Computed values

1. In2O3 in the amorphous phase, In atom (neighbours O at 2.10, 2.14, 2.22, 2.25, 2.29 and 2.30 Å; nearest metal In at 3.25 Å), undefected host, quenched structure no. 3: r²SCAN ΔSCF (remark: not checked against measurements; a learned potential made the glass) In 3d chemical shift in binding energy, referenced to the average of all In sites in the defect-free film 0.24 eV
2. Al7BN8 in Cm, S on N's site, an ordered alloy, on the 2a site with 1 B + 3 Al neighbours at a mean 1.83 Å, with the pure elements as reservoirs: r²SCAN with HSE06 band edges (remark: a lower state may be missing; not converged with the cell's size; not checked against measurements) defect formation energy E^f for a mid-gap Fermi level 1.89 eV, defect charge state q (EF at midgap) 1 e